{"compound": "C14 ScFe2", "space_group": "P63/mmc", "method": "PBE", "density of states within about 0.4 eV of the Fermi level [states/eV per atom]": 0.892, "spin polarisation near the Fermi level [%]": 5.09, "largest spin moment on one atom [μB]": 1.599}
{"compound": "Li2NdMnCu", "space_group": "P4/nmm", "method": "PBE", "lattice constant a [Å]": 3.898, "lattice constant c [Å]": 12.49}
{"compound": "HfZrSi2O8", "space_group": "No. 6", "system": "fixed HfZrTi2O8 cell", "method": "PBEsol", "mean electron effective mass [electron masses]": 1.31}
{"compound": "Si5C3", "space_group": "No. 8", "system": "(001) biaxial strain, ε = -0.8%", "method": "r2SCAN", "longest distance from Si to its first shell of neighbours [Å]": 2.268, "strain normal to the (001) plane [%]": 0.557}
{"compound": "In3Sb3SeTe8", "space_group": "No. 8", "method": "PBE+D3(BJ)", "lattice constant a [Å]": 21.82, "lattice constant b [Å]": 4.261, "lattice constant c [Å]": 11.02, "density [g/cm³]": 6.610, "mean distance to the nearest neighbour [Å]": 2.930, "β of the conventional cell [°]": 117.5}
{"compound": "TaNbMo2C2", "space_group": "No. 156", "system": "P3m1 atomic arrangement with 20% mixed pairs", "method": "AM05", "remark": "doubtful: it includes the strain energy of another functional's geometry", "formation energy [eV per atom]": -0.4}
{"compound": "AlC2", "space_group": "No. 191", "system": "fixed AlB2 cell", "method": "PBE", "resistivity times mean free path, ρλ (in the basal plane) [10⁻¹⁶ Ω m²]": 3.129, "resistivity times mean free path, ρλ (along c) [10⁻¹⁶ Ω m²]": 7.218}
{"compound": "CoCu", "space_group": "No. 187", "method": "r2SCAN", "net magnetic moment [μB per atom]": 0.9}
{"compound": "SiGe2N4", "space_group": "No. 11", "system": "4 GPa", "method": "HSE06@PBE", "computed band gap [eV]": 4.7}
{"compound": "Ta2VNbO10", "space_group": "No. 38", "system": "15 GPa", "method": "PBE", "volume [Å³ per atom]": 14}
{"compound": "LiPdGa2", "space_group": "No. 225", "method": "r2SCAN", "density of states within about 0.2 eV of the Fermi level [states/eV per atom]": 0.213, "mean Fermi velocity [10⁵ m/s]": 11.19}
{"compound": "In2GaAlP4", "space_group": "P3m1", "system": "P3m1 order with 20% unlike pairs", "method": "HSE06@PBE", "computed band gap [eV]": 1.4, "lab value": "Al0.25Ga0.25In0.5P (alloy, F-43m): band gap = 2.25 eV (disordered alloy, at direct-indirect crossover composition)"}